Computed values

## first intermediate on the reaction path for Mo–O cleavage by HF₂⁻(aq) in MoO₃ modeled as the MoO₂(OH)-OMoO₂OH cluster, 2 further explicit waters, etchant at 1 mol/L, a path on which the metal first binds the new group; at this point: with the bond whole and a new group other than water on the metal
ωB97M-V/SMD//B3LYP-D4 results
Wiberg bond order between the central Mo and the leaving O: 0.71
IAO charge on the central Mo atom: 1.92 e
IAO partial charge of the leaving oxygen atom: -0.82 e
Wiberg bond index (WBI) for the new Mo-F bond: 0.55